Cu7FeV8O32 (C2/m)
functional: HSE06+D3
remark: the magnetic order is undecided
net magnetic moment: 0.1 μB per atom